Computed values

B diffusion in bulk W
functional: RPBE
remark: the same calculation in r2SCAN missed its lab check
migration barrier of the interstitial B: 1.57 eV

B diffusion along the Σ11 (113)[1-10] symmetric tilt grain boundary in bcc Mo
functional: r2SCAN
remark: this method missed its lab check
migration barrier of the interstitial B (along [1-10]): 2.06 eV
migration barrier of the interstitial B (along [33-2]): 3.91 eV